Simulation summary

According to DFT (PBEsol), CaSnPbCl6 [P312] (+2.4% biaxial strain in the (0001) plane, other dimensions held) has a hole mass (harmonic mean over directions) of 0.925 m_e, an energy relative to the unstrained cell of 6.072 meV/atom and a mean in-plane stress, positive in tension of 1.635 GPa. At the WC level, Na2Cu2SeTe [P4mm] shows an energy of formation of -0.52 eV per atom. At the PBE+U level, elpasolite K2NaFeF6 shows an energy of formation of -2.97 eV per atom. According to SevenNet-l3i5 (machine-learned potential), Zr2HfTiO8 (zirconium hafnium titanium oxide) [P1, #1] (under biaxial strain of +1% in the (100) plane) has a volume of 11.9 Å³ per atom. At the r2SCAN meta-GGA level, KNa3Cr2F12 (potassium sodium chromium fluoride) [P-4m2, #115] shows a net moment of 0.22 μB per atom. At the DFT (PBEsol) level, sodium antimonide [Pmm2, #25] (at 4 gigapascals) (remark: doubtful) shows a density of states within about 0.2 eV of the Fermi level of 0.190 states/eV per atom and a mean Fermi velocity of 7.560 10⁵ m/s. According to rev-vdW-DF2, Ge4Se3Te [Pm] (remark: without LO-TO splitting) has a top optical phonon of 208 cm⁻¹. At the DFT (PBE) level, PtNiSi2 (platinum nickel silicide) [P4mm, #99] shows an energy of formation of -0.48 eV per atom.